Computed values

With WC, we obtain for TiSi (P63/mmc) (remark: doubtful: it includes the strain energy of another functional's geometry) a formation energy from the elements of -0.41 eV/atom. In the lab, TiSi (Pnma) shows a formation enthalpy of -39.2 kcal/mol, or -0.85 eV/atom (298 K). Calculations on HfNI (R-3m) with SevenNet-0+D3(BJ) (machine-learned potential) yield a formation energy from the elements of -1.69 eV/atom. With PBEsol, we obtain for AuCuSn2 (Pnnm) a formation energy from the elements of -0.14 eV/atom. With optB86b-vdW, we obtain for CuSnO2 (P4mm) (remark: doubtful: it includes the strain energy of another functional's geometry) a formation energy from the elements of -0.99 eV/atom. Calculations on Fe3Ru (Pm-3m) with PBEsol (remark: doubtful) yield a formation energy from the elements of 0.11 eV/atom. Calculations on LaAgAl3 (I4mm) with r²SCAN+SOC (remark: doubtful: it includes the strain energy of another functional's geometry) yield a formation energy from the elements of -0.48 eV/atom. With PBE, we obtain for InAlSb2 (Cm) a formation energy from the elements of 0.04 eV/atom. With PBEsol+D3, we obtain for Mg3P2 (P-3m1) (remark: doubtful: it includes the strain energy of another functional's geometry) a formation energy from the elements of -0.67 eV/atom. Measurements on Mg3P2 (Ia-3) find a formation enthalpy of -464.6 kJ/mol (298 K, relative to white phosphorus). Calculations on Ba2ZrTiO6 (P4mm) with PBEsol (remark: doubtful: it includes the strain energy of another functional's geometry) yield a formation energy from the elements of -3.30 eV/atom. Calculations on an isolated sheet of SnPb3S2Se2 with rSCAN (remark: doubtful: it includes the strain energy of another functional's geometry) yield a formation energy from the elements of -0.53 eV/atom. With MACE-MPA-0 (machine-learned potential), we obtain for monoclinic Ga2S3 (Cc) a formation energy from the elements of -0.68 eV/atom. Measurements on it find a formation enthalpy of -122.8 kcal/mol (298 K). Calculations on pyrite-type PtBi2 (Pa-3) with RPBE (remark: doubtful: it includes the strain energy of another functional's geometry) yield a formation energy from the elements of -0.10 eV/atom. Calculations on SnPbS2 (P4/mmm) with PBE (remark: doubtful: it includes the strain energy of another functional's geometry) yield a formation energy from the elements of -0.47 eV/atom. Calculations on Hg2SSe (P3m1) with r²SCAN yield a formation energy from the elements of -0.23 eV/atom. Calculations on hexagonal Na3Sb (P63/mmc) with r²SCAN (remark: doubtful: it includes the strain energy of another functional's geometry) yield a formation energy from the elements of -0.58 eV/atom. In experiments on it, the formation enthalpy is -219.5 kJ/mol (298 K). Calculations on In4AlPAs4 (Imm2) with PBEsol yield a formation energy from the elements of -0.24 eV/atom. Calculations on Ti2NbAl3 (P-3m1) with MACE-MPA-0 (machine-learned potential) yield a formation energy from the elements of -0.27 eV/atom. Calculations on orthorhombic CrB with PBE yield a formation energy from the elements of -0.52 eV/atom. When it is measured, the formation enthalpy is -0.391 eV/atom (orthorhombic). With PBEsol, we obtain for MgZnSSe (I212121) a formation energy from the elements of -1.02 eV/atom. With PBE, we obtain for Zn2Zr4NiPdIn2 (Amm2) a formation energy from the elements of -0.44 eV/atom. With PBE+D3(BJ), we obtain for LiCuHf2Se5 (Cmcm) a formation energy from the elements of -1.13 eV/atom. With PBE, we obtain for CrTaO4 (Cmmm) a formation energy from the elements of -2.46 eV/atom. Calculations on MgAl2TiN4 (P-6m2) with PET-OMAD-S (machine-learned potential) yield a formation energy from the elements of -1.20 eV/atom. With MACE-MPA-0 (machine-learned potential), we obtain for GaAl5P4Sb2 (Cm) a formation energy from the elements of -0.39 eV/atom. Calculations on α-Bi2Se3 with PBE+D3(BJ) yield a formation energy from the elements of -0.40 eV/atom. Experimentally, Bi2Se3 (R-3m) has a formation enthalpy of -33.45 kcal/mol (298 K, thermochemical measurement). Calculations on RbC8 (P6/mmm) with PBE (remark: doubtful: it includes the strain energy of another functional's geometry) yield a formation energy from the elements of -0.03 eV/atom. Experiment gives RbC8 (Fddd) a formation enthalpy of -48.5 kJ/mol (from graphite and excess metal). Calculations on a sheet of Fe4Se3S with SevenNet-0 (machine-learned potential) yield a formation energy from the elements of -0.37 eV/atom. Calculations on Zr2GeSiO8 (Pm) with SevenNet-l3i5+D3(BJ) (machine-learned potential) yield a formation energy from the elements of -2.66 eV/atom. With PBE+D4, we obtain for Al2PAs (P3m1) (remark: doubtful: it includes the strain energy of another functional's geometry) a formation energy from the elements of -0.49 eV/atom. With PBEsol, we obtain for cubic ZrOS a formation energy from the elements of -2.62 eV/atom. Calculations on Al4PAsSb2 (Cm) with MACE-MPA-0 (machine-learned potential) yield a formation energy from the elements of -0.31 eV/atom. With PBEsol, we obtain for CeNiAs (P63/mmc) a formation energy from the elements of -1.01 eV/atom.